First-principles data

cubic mercury telluride (F-43m) by DFT (PBE) -> net magnetic moment μ 0.0 μ_B/atom
Br₂P₂Pd (P2₁/c) by DFT (r2SCAN) -> net magnetic moment μ 0.0 μ_B/atom
silicon containing 10^17.15 indium atoms per cm³ and grown at 1050 °C by r²SCAN (remark: in holes, at the solubility limit) -> log₁₀(doping limit/cm⁻³) 17.66
Nd2O2Se (I4/mmm) by DFT (r2SCAN) (remark: 4f moments left out) -> net magnetic moment μ 0.0 μ_B/atom
IrB3S3 (R3m) by DFT (r2SCAN) -> E_form -0.4 eV/atom
GdIrSb (Pnma), (100) surface by RPBE -> RPBE dissociative adsorption energy of CH₄ (adjacent fragments) 0.35 eV
AcPt₂Si₂ (I4/mmm), (001) facet by DFT (r2SCAN) -> surface energy γ 1.3 J/m2
zircon (ZrSiO₄) by r²SCAN+rVV10 -> E_form -3.5 eV/atom [measured: formation enthalpy -2033.4 kJ/mol, or -3.5125 eV/atom (zircon, 298 K)]
HfO₄Pb (I4₁/a) by hybrid DFT (HSE06) -> calculated bandgap 2.9 eV
WPd2Pt2 (R-3m) by DFT (r2SCAN) -> ρ 17.11 g/cm3, formation energy with respect to competing phases 116 meV atom⁻¹, energy of cohesion 5.62 eV/atom, DOS(E_F) 1.06 per eV per atom
Cd₄Pt₄Si (Cmmm) by DFT (r2SCAN) -> net magnetic moment μ 0.0 μ_B/atom
Br₂Cs₂I₂Yb (I4/mmm), (001) facet by r²SCAN+rVV10 -> surface energy γ 0.1 J/m2
Al₂SrTe₄ (I422) by r²SCAN+rVV10 -> ρ 4.68 g/cm3, formation energy with respect to competing phases 14 meV atom⁻¹, energy of cohesion 3.76 eV/atom
O₈PoTh₃ (Pm-3m) by DFT (r2SCAN) -> E_form -3.4 eV/atom
CaNi₂Zn₃ (P6/mmm), (10-10) facet by PET-MAD -> transition-state energy E_TS for dissociative adsorption of NH₃ (ML force field for both relaxation and energies) 0.20 eV, E_ads(NH₃, molecular) (MLIP energies and geometries) -0.75 eV, E_ads(dissociated NH₃, adjacent fragments, MLIP//MLIP) -1.64 eV
ZrRhSb (F-43m) by r²SCAN+rVV10 -> formation energy with respect to competing phases -296 meV atom⁻¹
Si: the Si(001) surface with 3 Al and 1 O added, structure 44e0ed by PBEsol -> total energy change from the initial state -0.45 eV
Pt5Au (C2/m) by r²SCAN+rVV10 -> net magnetic moment μ 0.0 μ_B/atom
strontium hexafluorosilicate (SrSiF₆) (R-3) by r²SCAN+U ΔSCF, scaled to measurement -> estimated E_abs (Eu²⁺, lowest 4f→5d) 3.56 eV
BaBeSi (P6₃/mmc) by r²SCAN+rVV10 -> ρ 4.00 g/cm3, formation energy with respect to competing phases 127 meV atom⁻¹, energy of cohesion 3.89 eV/atom, DOS(E_F) 0.34 per eV per atom
Ba3GeO (Pnma) by r²SCAN+rVV10 -> net magnetic moment μ 0.0 μ_B/atom
cesium zirconate (Cs₂ZrO₃) (Cmc2₁) by DFT (r2SCAN) -> average volume per atom 26 Å^3/atom
As₂BaMo₂ (I4/mmm) by DFT (r2SCAN) -> surface energy γ of the lowest-energy face in its most stable termination 0.64 J/m2, Φ (lowest-energy face, lowest-energy termination) 1.84 eV
FeO₆Sr₂Ti (P4/mmm) by r²SCAN+U -> net magnetic moment μ 0.4 μ_B/atom